Calculations on TlTeS (space group #1) (ε_biax = +0.75% in the (001) plane) with HSE06 hybrid DFT yield a theoretical minimum direct band gap of 1.664 eV.
With MACE-MPA-0 (machine-learned potential), we obtain for K₂ZrRuO₆ (space group #225) a formation energy of -2.03 eV per atom.
Calculations on Hf₂GaC (space group #166) (at the lattice parameters of Ti₂GaC) with MS-PBEl yield a theoretical band gap E_g of 0.00 eV.
With vdW-DF-C09, we obtain for ordered Sn₀.₂₅Si₀.₇₅ (space group #164) (at the lattice parameters of GeSi₃) a D(E) averaged from about 0.2 eV below to about 0.2 eV above E_F of 0.134 states/eV per atom.